First-principles data

Ca2MgPt2 in C2/c, No. 15; r2SCAN; principal EFG component Vzz at the Pt site -33.3 ×10²¹ V/m²; electric field gradient asymmetry η at the platinum nucleus 0.25
CaPdAu2Ga4 in R-3m, 197Au Mössbauer spectrum; r2SCAN; QS(Au) 2.75 mm/s; principal EFG component Vzz at the Au site 25.9 ×10²¹ V/m²; electric field gradient asymmetry η at the gold nucleus 0.00
TiRuIrPt in Pmmm, No. 47; r2SCAN; principal EFG component Vzz at the Pt site -5.11 ×10²¹ V/m²; electric field gradient asymmetry η at the platinum nucleus 0.28
MnAuAsO in P4/nmm; r2SCAN + spin-orbit coupling; magnetocrystalline anisotropy constant -1.11 MJ/m³; MCA energy -0.52 meV per magnetic atom
tetrabasic lead sulfate (Pb5O4(SO4)), manganese substituting for lead, Wyckoff position 4e (0.38, 0.06, 0.62), at the chemical potential limit most favorable to the defect; r2SCAN with HSE06 band edges (remark: further charges may be stable); formation energy ΔEf with the Fermi level at the center of the bandgap 1.07 eV
Zr3TcHg2 in P4/mmm, No. 123; r2SCAN; magnitude of e²qQ/h at the Hg site 88.6 MHz; highest NQR transition frequency for Hg 44.5 MHz
Y3Fe7Al2 in R-3m, No. 166; r2SCAN + spin-orbit coupling; Al orbital moment for magnetization along the c axis -0.001 μ_B; aluminum orbital moment m_orb for S ∥ a -0.003 μ_B
ScZrFeIr in F-43m, No. 216; r2SCAN + spin-orbit coupling; Fe orbital moment for magnetization along the c axis 0.011 μ_B; iron orbital moment m_orb for S ∥ a 0.020 μ_B; iridium orbital moment m_orb for S ∥ a 0.012 μ_B
Si–amorphous Al0.9Sc0.1O1.09N0.27 interface; r2SCAN (remark: a learned potential made the glass; this method failed its lab check); volumetric mass density of the gate dielectric 3.121 g/cm³; ε∞ of the gate dielectric 3.236
orthorhombic GeS2 in Fdd2, No. 43; r2SCAN+rVV10 and r2SCAN; electron polaron effective mass 2.3 m_0; polaron-renormalised hole mass 12 m_0
Ca2BiIrO6 in R-3; r2SCAN; principal EFG component Vzz at the Bi site -0.66 ×10²¹ V/m²
SrAu4Zn2 in I4/mmm; r2SCAN; principal EFG component Vzz at the Au site 14.9 ×10²¹ V/m²; electric field gradient asymmetry η at the gold nucleus 0.14
V2Rh3Pt3 in Pmmm, No. 47; r2SCAN + spin-orbit coupling; vanadium orbital moment m_orb for S ∥ a -0.011 μ_B
Na2MnPa2Se6 in C2/m, No. 12; r2SCAN+rVV10 shifted to the HSE06 gap; birefringence value (Δn) at λ = 589 nm 0.464
Zr4NbFe5 in P4/mmm, No. 123; r2SCAN + spin-orbit coupling; magnetocrystalline anisotropy constant 0.16 MJ/m³; MCA energy 0.031 meV per magnetic atom
VRh8Pt2 in P-1, No. 2; r2SCAN; principal EFG component Vzz at the Pt site 2.64 ×10²¹ V/m²; electric field gradient asymmetry η at the platinum nucleus 0.78
SrPtAuBi2 in P21/m, No. 11; r2SCAN+rVV10; principal EFG component Vzz at the Au site 4.78 ×10²¹ V/m²; electric field gradient asymmetry η at the gold nucleus 0.55; magnitude of e²qQ/h at the Au site 63.3 MHz; highest NQR transition frequency for Au 33.2 MHz
Hf6MoPt in I4/mmm, No. 139; r2SCAN; principal EFG component Vzz at the Pt site 11.2 ×10²¹ V/m²; electric field gradient asymmetry η at the platinum nucleus 0.00
Y2WO6 in P212121, No. 19, hole carriers; r2SCAN + spin-orbit coupling (remark: The holes are so heavy that they may hop rather than move in bands, which the calculation assumes); largest ratio of power factor to scattering time at room temperature 4.9 ×10¹⁰ W/(m K² s); largest ratio of power factor to scattering time at 600 K 8.1 ×10¹⁰ W/(m K² s); largest ratio of power factor to scattering time at 900 K 9.4 ×10¹⁰ W/(m K² s)
Ag2TeSe2S in Cc, No. 9; r2SCAN+rVV10; Ag RMS displacement per axis at 0 K 0.056 Å; Te RMS displacement per axis at 0 K 0.041 Å; Se RMS displacement per axis at 0 K 0.048 Å; S RMS displacement per axis at 0 K 0.059 Å
MgHg3Te4 in P-43m, No. 215, mercury interstitial, in the growth regime where the defect forms most readily; r2SCAN+rVV10 with HSE06 band edges (remark: further charges may be stable); formation energy (charge +2, Fermi level at VBM) -0.30 eV; formation energy (charge +1, Fermi level at VBM) 0.46 eV; formation energy (charge 0, Fermi level at VBM) 1.22 eV
Cd4ZnSe5 in R3m, No. 160; r2SCAN+rVV10; Cd RMS displacement per axis at 0 K 0.048 Å; Zn RMS displacement per axis at 0 K 0.051 Å; Se RMS displacement per axis at 0 K 0.046 Å
BaMgSb2 in P4/nmm; r2SCAN+rVV10; hull distance 11 meV per atom
Mn3NiIr12 in P4/mmm, No. 123; r2SCAN + spin-orbit coupling; magnetocrystalline anisotropy constant -7.76 MJ/m³; MCA energy -2.7 meV per magnetic atom
La3Ni2O6 in I4/mmm, No. 139; HSE06; maximum magnitude of the atomic-sphere moment μ(Ni) 1.42 μ_B
La3Pd7Au2 in R-3m, No. 166; r2SCAN; principal EFG component Vzz at the Au site -28.0 ×10²¹ V/m²; electric field gradient asymmetry η at the gold nucleus 0.00; magnitude of e²qQ/h at the Au site 370 MHz; highest NQR transition frequency for Au 185 MHz
HfMnAs2 in P-3m1; r2SCAN + spin-orbit coupling; Hf orbital moment for magnetization along the c axis -0.007 μ_B; Mn orbital moment for magnetization along the c axis 0.014 μ_B; manganese orbital moment m_orb for S ∥ a 0.024 μ_B
Zn5SeS4 in P3m1, No. 156, hole carriers; HSE06 + spin-orbit coupling; maximum power factor per unit relaxation time (PF/τ) for Seebeck magnitudes ≥ 100 μV/K at room temperature 1.6 ×10¹⁰ W/(m K² s); maximum power factor per unit relaxation time (PF/τ) for Seebeck magnitudes ≥ 100 μV/K at 600 K 6.5 ×10¹⁰ W/(m K² s)
BaZrN2 in P4/nmm, La on Ba's site, in the growth that favours it most; r2SCAN with HSE06 band edges (remark: further charges may be stable); formation energy ΔEf with the Fermi level at the center of the bandgap -0.58 eV
MgNi3B in Pm-3m, No. 221; r2SCAN; bulk modulus K 164 GPa
BiSnBS4 in P21, No. 4; r2SCAN+rVV10; Bi RMS displacement per axis at 0 K 0.039 Å; Sn RMS displacement per axis at 0 K 0.047 Å; B RMS displacement per axis at 0 K 0.062 Å; S RMS displacement per axis at 0 K 0.058 Å
Zn2P2S6 in C2/m; r2SCAN+rVV10; Zn RMS displacement per axis at 0 K 0.055 Å; P RMS displacement per axis at 0 K 0.046 Å; S RMS displacement per axis at 0 K 0.053 Å